{"formula": "C₄H₁₄Br₄N₂Sn", "sg": "P2₁/c, no. 14", "xc": "r2SCAN+rVV10", "2p-projected electron count per N site in the occupied bands": 3.5, "centroid of the occupied N 2p PDOS (E_VBM = 0) [eV]": -5.30, "1s-projected electron count per H site in the occupied bands": 0.7, "centroid of the occupied H 1s PDOS (E_VBM = 0) [eV]": -5.00, "5s-projected electron count per Sn site in the occupied bands": 1.1, "centroid of the occupied Sn 5s PDOS (E_VBM = 0) [eV]": -7.06}
{"formula": "TiNi₄Zn₃", "sg": "Pmma, no. 51", "xc": "DFT-r2SCAN", "Drude plasma frequency [eV]": 3.50, "vF,rms [×10⁵ m/s]": 3.88, "ρ·λ [×10⁻¹⁶ Ω m²]": 16.5, "lowest Drude plasma frequency [eV]": 2.36, "maximum plasma frequency [eV]": 4.05, "electrical resistivity times electron mean free path (ρ·λ) for transport along the best axis [×10⁻¹⁶ Ω m²]": 12.8}
{"formula": "BaSnGe₃O₉", "sg": "P-6c2, no. 188", "case": "Sn-119 Mossbauer data", "xc": "DFT-r2SCAN", "Sn isomer shift relative to CaSnO₃ or SnO₂ [mm/s]": -0.09, "ΔEQ(Sn) [mm/s]": 0.06, "electric field gradient Vzz at Sn [×10²¹ V/m²]": -0.76, "η of the EFG at Sn": 0.00}
{"formula": "CoBiSb", "sg": "Pmn2₁, no. 31", "xc": "DFT-r2SCAN", "N(EF) with SOC [per eV per atom]": 0.33}
{"formula": "C₂₈H₃₄N₄", "sg": "P-1, no. 2", "xc": "r2SCAN+rVV10", "CBM effective mass [m_0]": 6.40}
{"formula": "Sc₅Te₃", "sg": "P6₃/mcm, no. 193", "xc": "DFT-r2SCAN", "magnetization M [μ_B/atom]": 0.0}
{"formula": "La₂Co₂PdP₄", "sg": "P-4m2, no. 115", "xc": "DFT-r2SCAN", "electric field gradient Vzz at La [×10²¹ V/m²]": 2.27, "η of the EFG at La": 0.88, "magnitude of CQ(La) [MHz]": 11.3, "maximum lanthanum nuclear quadrupole resonance (NQR) frequency [MHz]": 2.22}
{"formula": "Ag₂Cu₂Cl₅", "sg": "P2₁/m, no. 11", "xc": "r2SCAN+rVV10 shifted to the HSE06 gap", "theoretical E_onset − Eg [eV]": 0.10, "direct-transition absorption onset at α = 10 × 10⁴ cm⁻¹ [eV]": 1.60}
{"formula": "K₃NdSi₂O₇", "sg": "P6₃/mcm, no. 193", "xc": "DFT-r2SCAN", "2p-projected electron count per O site in the occupied bands": 5.1, "centroid of the occupied O 2p PDOS (E_VBM = 0) [eV]": -2.02}
{"formula": "MgCoGe", "sg": "Pnma, no. 62", "xc": "DFT-r2SCAN", "average net Bader charge per Mg atom [e]": 1.61, "average net Bader charge per Co atom [e]": -0.59, "average net Bader charge per Ge atom [e]": -1.02}
{"formula": "Y₆MgRh₂", "sg": "Immm, no. 71", "xc": "DFT-r2SCAN", "Y 4d projected DOS at the Fermi level (states/eV per Y atom)": 1.11, "Rh 4d projected DOS at the Fermi level (states/eV per Rh atom)": 0.25}
{"formula": "Ba₂RhIrGe₂", "sg": "P-4m2, no. 115", "xc": "r2SCAN+rVV10", "stiffness coefficient c11 [GPa]": 112, "stiffness coefficient c12 [GPa]": 32.1, "stiffness coefficient c13 [GPa]": 14.8, "stiffness coefficient c33 [GPa]": 27.1, "stiffness coefficient c44 [GPa]": 9.6, "stiffness coefficient c66 [GPa]": 57.6}